Computed values

rev-vdW-DF2//r²SCAN+rVV10 run on clean In2O3(111) surface of the bixbyite phase, reaction In* + Hdmae(g) → In(dmae)* + H* (on O) (dmae = 2-dimethylaminoethoxide) at a top In atom (originally bonded to 5 O), lateral cell area of 1.78 nm² (remark: not checked against measurements) finished: reaction energy of the ligand's uptake = -2.05 eV
ωB97M-V//r²SCAN+rVV10 run on ScF3(100) at its fivefold site, reaction ScCl2* + F* + SiCl4(g) → ScCl3* + SiFCl3(g) at a top Sc atom (originally bonded to 5 F), 1.62 nm² cell (remark: not checked against measurements; a state may be metastable) finished: reaction energy of the ligand's uptake = -0.22 eV